Computed values

formula & symmetry & functional & rigidity modulus [GPa] & Young's modulus of elasticity [GPa] \\
\hline
LiSrAs & P-6m2 & DFT-r2SCAN & 30 & 71 \\
Co$_{3}$Ir & #13 & DFT-r2SCAN & 98 & 259 \\
MgCdSiS$_{4}$ & #82 & r²SCAN+rVV10 & 21 & 55 \\
AlIrO$_{3}$ & #194 & DFT-r2SCAN & 131 & 337 \\